DFT results

Task: estimate the r²SCAN result for Y on Zr's site next to a vacancy of O in HfZrO4 (space group Pc) (on the O site with 1 Hf + 2 Zr neighbours at a mean 2.11 Å, net spin 1 μB at charge -2 and 0 μB at charge -3) (remark: one charge is never the lowest (negative U); the pair isn't bound at some charges; such values missed their lab check).
Answer: relaxation energy in charge state -2, from the equilibrium geometry of charge state -3 0.85 eV, Huang–Rhys factor S for relaxation in charge state -2 from the geometry of charge state -3 34, effective phonon energy ħΩ in charge state -2, along the -2/-3 configuration coordinate 18 meV, relaxation energy in charge state -3, from the equilibrium geometry of charge state -2 0.64 eV, Huang–Rhys factor S for relaxation in charge state -3 from the geometry of charge state -2 23 and effective phonon energy ħΩ in charge state -3, along the -2/-3 configuration coordinate 18 meV

Task: estimate the HSE06 result for a lithium–lithium defect pair (Li_{Zn}–Li_{Zn}) in InGaZnO4 (space group P2/m, no. 10) (cation-ordered cell, M = 0 μB at charge 0, M = 1 μB at charge -1, metastable structure in charge state -1) (remark: from an extrapolated curve; such values missed their lab check).
Answer: relaxation energy in charge state 0, from the equilibrium geometry of charge state -1 2.04 eV and relaxation energy in charge state -1, from the equilibrium geometry of charge state 0 4.30 eV

Task: estimate the DD-r²SCAN result for a zinc–vacancy defect pair (Zn_{Ga}–V_{Ga}) in wurtzite GaN (space group P6_3mc, no. 186) (M_tot = 2 μ_B at q = -2, M_tot = 1 μ_B at q = -3, metastable state at q = -3) (remark: the pair isn't bound at some charges; such values missed their lab check).
Answer: relaxation energy in charge state -2, from the equilibrium geometry of charge state -3 0.61 eV, Huang–Rhys factor S for relaxation in charge state -2 from the geometry of charge state -3 14, effective phonon energy ħΩ in charge state -2, along the -2/-3 configuration coordinate 37 meV, relaxation energy in charge state -3, from the equilibrium geometry of charge state -2 0.67 eV, Huang–Rhys factor S for relaxation in charge state -3 from the geometry of charge state -2 15 and effective phonon energy ħΩ in charge state -3, along the -2/-3 configuration coordinate 40 meV

Task: estimate the HISS result for tin-site vanadium in cassiterite (SnO2) (spin-polarized, total moment 1 μB at charge state 0 and 2 μB at charge state -1) (remark: such values missed their lab check).
Answer: relaxation energy in charge state 0, from the equilibrium geometry of charge state -1 0.99 eV, Huang–Rhys factor S for relaxation in charge state 0 from the geometry of charge state -1 13, effective phonon energy ħΩ in charge state 0, along the 0/-1 configuration coordinate 72 meV, relaxation energy in charge state -1, from the equilibrium geometry of charge state 0 0.99 eV, Huang–Rhys factor S for relaxation in charge state -1 from the geometry of charge state 0 14 and effective phonon energy ħΩ in charge state -1, along the 0/-1 configuration coordinate 69 meV